## a-InZnO (In:Zn = 2:1), O atom (neighbours In at 2.16 Å (which has 6 O), In at 2.19 Å (6 O), In at 2.20 Å (6 O), In at 2.39 Å (5 O)), quenched sample no. 5, free of defects, convolved with a 1 eV broadening function, energies calibrated on the observed peak of ZnO
LAK with a full core hole on r²SCAN geometries results
remark: not checked against measurements; a learned potential made the glass
peak absorption cross section at the oxygen K edge (1st peak out of 3): 0.83 Mb
σ_abs at O K-edge peak 2 of 3: 0.78 Mb
σ_abs at the 3rd of 3 O K-edge peaks: 0.51 Mb

## a-In–Ga–Zn–O with cation ratio In:Ga:Zn = 1:4:1, O atom (neighbours Ga at 1.84 Å (which has 5 O), Ga at 1.89 Å (5 O), Ga at 2.01 Å (6 O)), quenched sample no. 3, free of defects, convolved with a 1 eV broadening function, energies calibrated on the observed peak of ZnO
r²SCAN with a full core hole results
remark: not checked against measurements; a learned potential made the glass
peak absorption cross section at the oxygen K edge (1st peak out of 3): 1.03 Mb
σ_abs at O K-edge peak 2 of 3: 0.91 Mb
σ_abs at the 3rd of 3 O K-edge peaks: 0.92 Mb

## a-In–Ga–Zn–O with cation ratio In:Ga:Zn = 2:1:3, O atom (neighbours Ga at 1.93 Å (which has 5 O), Zn at 1.96 Å (4 O), Zn at 2.07 Å (5 O), In at 2.30 Å (6 O)), quenched sample no. 5, free of defects, convolved with a 1 eV broadening function, energies calibrated on the observed peak of ZnO
r²SCAN with a full core hole results
remark: not checked against measurements; a learned potential made the glass
peak absorption cross section at the oxygen K edge (1st peak out of 4): 0.98 Mb
σ_abs at O K-edge peak 2 of 4: 0.76 Mb
σ_abs at the 3rd of 4 O K-edge peaks: 0.72 Mb
σ_abs at the 4th of 4 O K-edge maxima: 0.45 Mb

## a-InZnO (In:Zn = 5:1), O atom (neighbours Zn at 2.05 Å (which has 5 O), In at 2.14 Å (5 O), In at 2.17 Å (6 O), In at 2.17 Å (5 O); 3.39 Å from the defect) at an O vacancy (charge +2; the missing O was bonded to 3 In and 1 Zn; nearest metals Zn at 1.3 Å, In at 2.3 Å, In at 2.4 Å, In at 2.9 Å and Zn at 3.2 Å), 1 eV broadening, energies calibrated against the measured ZnO peak
r²SCAN with half a core hole results
remark: not checked against measurements; a learned potential made the glass; includes a lasting rearrangement of the glass
peak absorption cross section at the oxygen K edge (1st peak out of 4): 0.76 Mb
σ_abs at O K-edge peak 2 of 4: 0.97 Mb
σ_abs at the 3rd of 4 O K-edge peaks: 1.06 Mb
σ_abs at the 4th of 4 O K-edge maxima: 0.81 Mb

## a-In–Ga–Zn–O with cation ratio In:Ga:Zn = 1:1:4, O atom (neighbours Ga at 1.90 Å (which has 4 O), Zn at 2.03 Å (4 O), Zn at 2.14 Å (4 O), In at 2.17 Å (4 O)), quenched sample no. 6, free of defects, convolved with a 1 eV broadening function, energies calibrated on the observed peak of ZnO
LAK with a full core hole on r²SCAN geometries results
remark: not checked against measurements; a learned potential made the glass
peak absorption cross section at the oxygen K edge (1st peak out of 3): 1.28 Mb
σ_abs at O K-edge peak 2 of 3: 0.84 Mb
σ_abs at the 3rd of 3 O K-edge peaks: 0.40 Mb

## a-In–Ga–Zn–O with cation ratio In:Ga:Zn = 4:1:1, mean spectrum of 56 random O atoms, pristine, broadened by 1 eV, energies aligned to the experimental peak of ZnO
r²SCAN with a full core hole results
remark: not checked against measurements; a learned potential made the glass
peak absorption cross section at the oxygen K edge (1st peak out of 2): 0.93 Mb
σ_abs at O K-edge peak 2 of 2: 0.74 Mb

## a-InZnO (In:Zn = 1:5), O atom (neighbours Zn at 1.94 Å (which has 4 O), Zn at 1.96 Å (4 O), Zn at 1.96 Å (4 O), Zn at 2.03 Å (5 O)), quenched sample no. 5, free of defects, convolved with a 1 eV broadening function, energies calibrated on the observed peak of ZnO
r²SCAN with half a core hole results
remark: not checked against measurements; a learned potential made the glass
peak absorption cross section at the oxygen K edge (1st peak out of 3): 1.06 Mb
σ_abs at O K-edge peak 2 of 3: 1.31 Mb
σ_abs at the 3rd of 3 O K-edge peaks: 0.60 Mb

## a-In–Ga–Zn–O with cation ratio In:Ga:Zn = 3:2:1, O atom (neighbours Ga at 1.85 Å (which has 4 O), Zn at 1.90 Å (4 O), In at 2.17 Å (6 O)), quenched sample no. 4, free of defects, convolved with a 1 eV broadening function, energies calibrated on the observed peak of ZnO
LAK with a full core hole on r²SCAN geometries results
remark: not checked against measurements; a learned potential made the glass
peak absorption cross section at the oxygen K edge (1st peak out of 3): 0.96 Mb
σ_abs at O K-edge peak 2 of 3: 0.66 Mb
σ_abs at the 3rd of 3 O K-edge peaks: 0.78 Mb

## a-In–Ga–Zn–O with cation ratio In:Ga:Zn = 2:3:1, O atom (neighbours Ga at 1.92 Å (which has 4 O), Ga at 1.93 Å (4 O), Zn at 2.22 Å (4 O), Zn at 2.25 Å (4 O); 1.72 Å from the defect) at an O vacancy (charge +2; the missing O was bonded to 2 Ga and 1 Zn; nearest metals Ga at 2.0 Å, Zn at 2.1 Å, Zn at 2.7 Å, Ga at 3.2 Å and Ga at 3.2 Å), 1 eV broadening, energies calibrated against the measured ZnO peak
LAK with a full core hole on r²SCAN geometries results
remark: not checked against measurements; a learned potential made the glass; includes a lasting rearrangement of the glass
peak absorption cross section at the oxygen K edge (1st peak out of 2): 1.48 Mb
σ_abs at O K-edge peak 2 of 2: 1.00 Mb

## a-GaZnO (Ga:Zn = 1:1), O atom (neighbours Ga at 1.83 Å (which has 4 O), Ga at 1.94 Å (5 O), Ga at 2.00 Å (5 O)), quenched sample no. 1, free of defects, convolved with a 1 eV broadening function, energies calibrated on the observed peak of ZnO
r²SCAN with a full core hole results
remark: not checked against measurements; a learned potential made the glass
peak absorption cross section at the oxygen K edge (1st peak out of 3): 1.52 Mb
σ_abs at O K-edge peak 2 of 3: 0.79 Mb
σ_abs at the 3rd of 3 O K-edge peaks: 0.50 Mb

## a-In–Ga–Zn–O with cation ratio In:Ga:Zn = 2:1:2, O atom (neighbours Zn at 2.04 Å (which has 5 O), Zn at 2.04 Å (5 O), In at 2.11 Å (5 O), In at 2.13 Å (6 O)), quenched sample no. 5, free of defects, convolved with a 1 eV broadening function, energies calibrated on the observed peak of ZnO
LAK with a full core hole on r²SCAN geometries results
remark: not checked against measurements; a learned potential made the glass
peak absorption cross section at the oxygen K edge (1st peak out of 4): 0.87 Mb
σ_abs at O K-edge peak 2 of 4: 1.13 Mb
σ_abs at the 3rd of 4 O K-edge peaks: 0.59 Mb
σ_abs at the 4th of 4 O K-edge maxima: 0.42 Mb

## amorphous InGaZnO4 of low density (5.53 g/cm³), O atom (neighbours Ga at 1.90 Å (which has 4 O), Ga at 1.95 Å (4 O), Zn at 2.09 Å (4 O), In at 2.31 Å (4 O); 2.86 Å from the defect) at an O vacancy (charge +2; the missing O was bonded to 1 In and 2 Ga; nearest metals In at 2.1 Å, Ga at 2.6 Å, Ga at 2.6 Å, In at 3.3 Å and Zn at 3.4 Å), 1 eV broadening, energy scale calibrated to ZnO's measured peak
r²SCAN with a full core hole results
remark: not checked against measurements; a learned potential made the glass
peak absorption cross section at the oxygen K edge (1st peak out of 3): 1.61 Mb
σ_abs at O K-edge peak 2 of 3: 0.82 Mb
σ_abs at the 3rd of 3 O K-edge peaks: 0.57 Mb

## a-GaZnO (Ga:Zn = 5:1), O atom (of a hydroxyl; neighbours Ga at 1.89 Å (which has 4 O), Ga at 1.94 Å (4 O); H at 0.968 Å; 0.97 Å from the defect) at interstitial H (charge +1; as a hydroxyl; nearest metals Ga at 2.5 Å, Ga at 2.6 Å, Ga at 3.1 Å, Ga at 3.4 Å and Ga at 3.5 Å), 1 eV broadening, energies calibrated against the measured ZnO peak
r²SCAN with half a core hole results
remark: not checked against measurements; a learned potential made the glass
peak absorption cross section at the oxygen K edge (1st peak out of 3): 1.82 Mb
σ_abs at O K-edge peak 2 of 3: 1.01 Mb
σ_abs at the 3rd of 3 O K-edge peaks: 0.66 Mb

## a-InZnO (In:Zn = 1:1), O atom (of a hydroxyl; neighbours Zn at 2.03 Å (which has 4 O), In at 2.22 Å (6 O), In at 2.41 Å (5 O); H at 0.980 Å; 0.98 Å from the defect) at interstitial H (charge +1; as a hydroxyl; nearest metals In at 2.4 Å, Zn at 2.4 Å, In at 2.7 Å, Zn at 2.7 Å and In at 2.7 Å), 1 eV broadening, energies calibrated against the measured ZnO peak
r²SCAN with a full core hole results
remark: not checked against measurements; a learned potential made the glass
peak absorption cross section at the oxygen K edge (1st peak out of 2): 1.16 Mb
σ_abs at O K-edge peak 2 of 2: 0.89 Mb

## a-InGaO (In:Ga = 1:1), O atom (neighbours In at 2.13 Å (which has 6 O), In at 2.14 Å (5 O), In at 2.16 Å (6 O)), quenched sample no. 5, free of defects, convolved with a 1 eV broadening function, energies calibrated on the observed peak of ZnO
LAK with a full core hole on r²SCAN geometries results
remark: not checked against measurements; a learned potential made the glass
peak absorption cross section at the oxygen K edge (1st peak out of 3): 1.16 Mb
σ_abs at O K-edge peak 2 of 3: 0.81 Mb
σ_abs at the 3rd of 3 O K-edge peaks: 0.66 Mb

## amorphous In-Ga oxide (In:Ga = 1:2), O atom (neighbours Ga at 1.83 Å (which has 4 O), Ga at 1.85 Å (4 O), In at 2.09 Å (6 O); 3.5 Å from the defect) at an O vacancy (charge +2; the missing O was bonded to 1 In and 2 Ga; nearest metals In at 2.4 Å, Ga at 2.5 Å, Ga at 2.6 Å, Ga at 2.8 Å and Ga at 3.2 Å), 1 eV broadening, energy scale calibrated to ZnO's measured peak
r²SCAN with a full core hole results
remark: not checked against measurements; a learned potential made the glass; includes a lasting rearrangement of the glass
peak absorption cross section at the oxygen K edge (1st peak out of 3): 0.97 Mb
σ_abs at O K-edge peak 2 of 3: 1.14 Mb
σ_abs at the 3rd of 3 O K-edge peaks: 0.39 Mb

## a-GaZnO (Ga:Zn = 2:1), O atom (neighbours Ga at 1.80 Å (which has 4 O), Ga at 1.90 Å (6 O), Zn at 1.99 Å (4 O)), quenched sample no. 2, free of defects, convolved with a 1 eV broadening function, energies calibrated on the observed peak of ZnO
r²SCAN with half a core hole results
remark: not checked against measurements; a learned potential made the glass
peak absorption cross section at the oxygen K edge (1st peak out of 2): 1.20 Mb
σ_abs at O K-edge peak 2 of 2: 1.01 Mb

## a-In–Ga–Zn–O with cation ratio In:Ga:Zn = 2:1:1, O atom (neighbours Ga at 1.85 Å (which has 4 O), Zn at 1.99 Å (4 O), In at 2.12 Å (6 O), In at 2.33 Å (5 O)), quenched sample no. 5, free of defects, convolved with a 1 eV broadening function, energies calibrated on the observed peak of ZnO
LAK with a full core hole on r²SCAN geometries results
remark: not checked against measurements; a learned potential made the glass
peak absorption cross section at the oxygen K edge (1st peak out of 2): 1.07 Mb
σ_abs at O K-edge peak 2 of 2: 0.91 Mb

## amorphous Ga2O3, O atom (neighbours Ga at 1.81 Å (which has 4 O), Ga at 1.85 Å (5 O), Ga at 1.96 Å (3 O); 2.5 Å from the defect) at an O vacancy (charge 0; the missing O was bonded to 2 Ga; nearest metals Ga at 1.4 Å, Ga at 1.6 Å, Ga at 2.7 Å, Ga at 3.6 Å and Ga at 3.6 Å), 1 eV broadening, energy scale calibrated to ZnO's measured peak
r²SCAN with a full core hole results
remark: not checked against measurements; a learned potential made the glass
peak absorption cross section at the oxygen K edge (1st peak out of 3): 1.39 Mb
σ_abs at O K-edge peak 2 of 3: 0.99 Mb
σ_abs at the 3rd of 3 O K-edge peaks: 0.58 Mb

## amorphous Ga-Zn oxide (Ga:Zn = 1:5), O atom (neighbours Ga at 1.78 Å (which has 4 O), Ga at 1.83 Å (4 O), Zn at 2.00 Å (4 O)), defect-free, quenched sample 1, 1 eV broadening, energy scale calibrated to ZnO's measured peak
LAK with a full core hole on r²SCAN geometries results
remark: not checked against measurements; a learned potential made the glass
peak absorption cross section at the oxygen K edge (1st peak out of 4): 0.80 Mb
σ_abs at O K-edge peak 2 of 4: 1.10 Mb
σ_abs at the 3rd of 4 O K-edge peaks: 0.60 Mb
σ_abs at the 4th of 4 O K-edge maxima: 0.37 Mb

## amorphous In-Ga-Zn oxide (In:Ga:Zn = 5:1:6), O atom (neighbours In at 2.09 Å (which has 6 O), In at 2.10 Å (6 O), In at 2.23 Å (6 O)), defect-free, quenched sample 6, 1 eV broadening, energy scale calibrated to ZnO's measured peak
LAK with a full core hole on r²SCAN geometries results
remark: not checked against measurements; a learned potential made the glass
peak absorption cross section at the oxygen K edge (1st peak out of 4): 0.99 Mb
σ_abs at O K-edge peak 2 of 4: 0.65 Mb
σ_abs at the 3rd of 4 O K-edge peaks: 0.79 Mb
σ_abs at the 4th of 4 O K-edge maxima: 0.44 Mb

## a-InGaO (In:Ga = 2:1), O atom (neighbours Ga at 1.88 Å (which has 5 O), Ga at 2.04 Å (5 O), In at 2.15 Å (6 O); 2.49 Å from the defect) at an O vacancy (charge 0; the missing O was bonded to 1 In and 2 Ga; nearest metals Ga at 2.0 Å, In at 2.1 Å, Ga at 2.3 Å, In at 2.4 Å and In at 3.2 Å), 1 eV broadening, energies calibrated against the measured ZnO peak
r²SCAN with a full core hole results
remark: not checked against measurements; a learned potential made the glass
peak absorption cross section at the oxygen K edge (1st peak out of 3): 1.11 Mb
σ_abs at O K-edge peak 2 of 3: 0.75 Mb
σ_abs at the 3rd of 3 O K-edge peaks: 0.86 Mb

## a-In–Ga–Zn–O with cation ratio In:Ga:Zn = 1:1:2, O atom (neighbours Zn at 1.89 Å (which has 4 O), Zn at 1.91 Å (4 O), In at 2.13 Å (6 O)), quenched sample no. 8, free of defects, convolved with a 1 eV broadening function, energies calibrated on the observed peak of ZnO
LAK with a full core hole on r²SCAN geometries results
remark: not checked against measurements; a learned potential made the glass
peak absorption cross section at the oxygen K edge (1st peak out of 2): 0.98 Mb
σ_abs at O K-edge peak 2 of 2: 0.98 Mb

## amorphous In-Ga oxide (In:Ga = 3:1), O atom (neighbours In at 2.05 Å (which has 4 O), In at 2.14 Å (6 O), In at 2.22 Å (6 O), In at 2.51 Å (6 O)), defect-free, quenched sample 7, 1 eV broadening, energy scale calibrated to ZnO's measured peak
LAK with a full core hole on r²SCAN geometries results
remark: not checked against measurements; a learned potential made the glass
peak absorption cross section at the oxygen K edge (1st peak out of 3): 1.00 Mb
σ_abs at O K-edge peak 2 of 3: 0.82 Mb
σ_abs at the 3rd of 3 O K-edge peaks: 0.48 Mb

## a-In–Ga–Zn–O with cation ratio In:Ga:Zn = 10:1:1, O atom (neighbours In at 2.08 Å (which has 5 O), In at 2.09 Å (5 O), In at 2.19 Å (5 O), In at 2.39 Å (6 O)), quenched sample no. 5, free of defects, convolved with a 1 eV broadening function, energies calibrated on the observed peak of ZnO
LAK with a full core hole on r²SCAN geometries results
remark: not checked against measurements; a learned potential made the glass
peak absorption cross section at the oxygen K edge (1st peak out of 3): 1.08 Mb
σ_abs at O K-edge peak 2 of 3: 0.77 Mb
σ_abs at the 3rd of 3 O K-edge peaks: 0.46 Mb

## amorphous In-Ga-Zn oxide (In:Ga:Zn = 1:3:6), O atom (neighbours Zn at 1.95 Å (which has 4 O), Zn at 1.99 Å (4 O), Zn at 2.01 Å (4 O), Zn at 2.11 Å (4 O)), defect-free, quenched sample 6, 1 eV broadening, energy scale calibrated to ZnO's measured peak
r²SCAN with half a core hole results
remark: not checked against measurements; a learned potential made the glass
peak absorption cross section at the oxygen K edge (1st peak out of 3): 1.23 Mb
σ_abs at O K-edge peak 2 of 3: 1.30 Mb
σ_abs at the 3rd of 3 O K-edge peaks: 0.50 Mb

## amorphous In-Ga oxide (In:Ga = 1:5), O atom (neighbours Ga at 1.86 Å (which has 4 O), Ga at 1.87 Å (4 O), Ga at 1.94 Å (5 O)), defect-free, quenched sample 3, 1 eV broadening, energy scale calibrated to ZnO's measured peak
r²SCAN with half a core hole results
remark: not checked against measurements; a learned potential made the glass
peak absorption cross section at the oxygen K edge (1st peak out of 3): 1.19 Mb
σ_abs at O K-edge peak 2 of 3: 1.45 Mb
σ_abs at the 3rd of 3 O K-edge peaks: 0.55 Mb

## amorphous Ga-Zn oxide (Ga:Zn = 1:2), O atom (neighbours Ga at 1.87 Å (which has 4 O), Zn at 1.96 Å (4 O), Zn at 2.03 Å (4 O), Zn at 2.12 Å (4 O); 2.69 Å from the defect) at an O vacancy (charge +2; the missing O was bonded to 1 Ga and 2 Zn; nearest metals Zn at 2.3 Å, Zn at 2.6 Å, Ga at 2.9 Å, Zn at 3.1 Å and Zn at 3.1 Å), 1 eV broadening, energy scale calibrated to ZnO's measured peak
LAK with a full core hole on r²SCAN geometries results
remark: not checked against measurements; a learned potential made the glass
absorption cross-section at the only O K-edge peak: 1.31 Mb